Task: estimate the r2SCAN+rVV10 result for Mg/TiC(100) (single adatom, bare surface).
Answer: distance to the nearest C atom (at the easiest hop's saddle) 2.52 Å, height above the clean surface's outermost atom (at the easiest hop's saddle) 2.14 Å, Bader charge (at the easiest hop's saddle) 0.88 e and magnitude of its Hirshfeld spin moment (at the easiest hop's saddle) 0.66 μB